We ran r2SCAN + harmonic transition-state theory on F migration by the interstitial mechanism in CuAl2 (I4/mcm) (in the fastest direction, along [001], under 1 bar of F2, as if the solution stayed dilute and no compound formed) (remark: not checked against measurements; beyond the dilute limit, so only a formal value) and found that its log₁₀[Φ/(atoms m⁻¹ s⁻¹)] at 100 °C is 56.9, its log₁₀[Φ/(atoms m⁻¹ s⁻¹)] at 400 °C is 39.6 and its log₁₀[Φ/(atoms m⁻¹ s⁻¹)] at 800 °C is 31.7.
When migration of the O interstitial in Ti₅Si₃ (P6₃/mcm) (fastest diffusion direction [001], 1 bar O₂, dilute limit assumed, compound formation neglected) is calculated with r2SCAN + harmonic transition-state theory (remark: not checked against measurements; beyond the dilute limit, so only a formal value), the log₁₀[Φ/(atoms m⁻¹ s⁻¹)] at 100 °C is 59.0, the log₁₀[Φ/(atoms m⁻¹ s⁻¹)] at 400 °C is 40.3 and the log₁₀[Φ/(atoms m⁻¹ s⁻¹)] at 800 °C is 31.7.
When Cl migration by the interstitial mechanism in W (Im-3m) (under 1 bar of Cl2, as if the solution stayed dilute and no compound formed) is calculated with r2SCAN+rVV10 + harmonic transition-state theory on rescaled r2SCAN geometries and vibrations (remark: not checked against measurements), the log₁₀[Φ/(atoms m⁻¹ s⁻¹)] at 100 °C is -97.9, the log₁₀[Φ/(atoms m⁻¹ s⁻¹)] at 400 °C is -46.6 and the log₁₀[Φ/(atoms m⁻¹ s⁻¹)] at 800 °C is -22.8.
When migration of the Ar interstitial in AlNi (Pm3̄m) (argon pressure of 1 bar, dilute limit assumed, ignoring compound formation) is calculated with RPBE + harmonic transition-state theory on rescaled r2SCAN geometries and vibrations (remark: not checked against measurements; the small cell strains the interstitial, raising its energy; the small cell strains the saddle, raising its energy), the log₁₀[Φ/(atoms m⁻¹ s⁻¹)] at 100 °C is -139.1, the log₁₀[Φ/(atoms m⁻¹ s⁻¹)] at 400 °C is -70.2 and the log₁₀[Φ/(atoms m⁻¹ s⁻¹)] at 800 °C is -38.3.